First-principles data

1. SrCuCrS<sub>3</sub> (space group P2<sub>1</sub>/m, no. 11), neutral Cu<sub>i</sub>, 24-atom host supercell: HSE06 computed energy of the lowest unoccupied state relative to the highest occupied state 0.492 eV, total magnetic moment per cell 13 μB, largest atomic spin magnetic moment 3.542 μB
2. Ta<sub>7</sub>NbC<sub>4</sub> (space group P3m1, no. 156), neutral v<sub>Ta</sub> (site 2 of 7), 48-atom host supercell: HSE06 computed energy of the lowest unoccupied state relative to the highest occupied state 0.000 eV
3. Cu2HgSiSe2Te2 (space group C2), S substituting for Te, 1 in 8: r2SCAN+D4+SOC computed energy of the lowest unoccupied state relative to the highest occupied state 0.138 eV
4. Mo<sub>2</sub>S<sub>3</sub>Se (space group R3m, no. 160), I<sub>Se</sub> (site 1 of 2), 1 of 6 replaced: r²SCAN (remark: doubtful: the moment doesn't fit the electron count, so bands are partly filled on this k-mesh) computed energy of the lowest unoccupied state relative to the highest occupied state 0.000 eV
5. chalcopyrite CuBS<sub>2</sub>, As<sub>Cu</sub>, x_As = 25%: PBEsol computed energy of the lowest unoccupied state relative to the highest occupied state 0.155 eV
6. RbNbS<sub>3</sub> (space group Cm, no. 8), As<sub>S</sub> (site 3 of 4), 1 of 18 replaced: DD-r2SCANH computed energy of the lowest unoccupied state relative to the highest occupied state 1.273 eV, total magnetic moment per cell 1 μB, largest atomic spin magnetic moment 0.471 μB
7. CdGa<sub>4</sub>Bi<sub>4</sub>S (space group Cm, no. 8), neutral Li<sub>i</sub>, 30-atom host supercell: HSE06 computed energy of the lowest unoccupied state relative to the highest occupied state 0.000 eV
8. BaAu<sub>2</sub>GeTe<sub>4</sub> (space group I222, no. 23): HSE06 computed energy of the lowest unoccupied state relative to the highest occupied state 0.412 eV
9. In<sub>3</sub>GaAs<sub>3</sub>Sb (space group Pmm2, no. 25), neutral As<sub>Sb</sub>, 32-atom host supercell: r²SCAN computed energy of the lowest unoccupied state relative to the highest occupied state 0.000 eV
10. Ga<sub>6</sub>N<sub>2</sub>P<sub>3</sub>As (space group P3m1, no. 156), neutral v<sub>As</sub>, 48-atom host supercell: r2SCAN+D4 computed energy of the lowest unoccupied state relative to the highest occupied state 0.000 eV
11. germanium disulfide (space group P4<sub>2</sub>/nmc, no. 137), Cu<sub>Ge</sub>, 1 of 8 replaced: DD-RSH-CAM computed energy of the lowest unoccupied state relative to the highest occupied state 0.000 eV
12. copper selenophosphate (space group I-42m, no. 121), Ge<sub>P</sub>, 1 of 4 replaced: N12 computed energy of the lowest unoccupied state relative to the highest occupied state 0.000 eV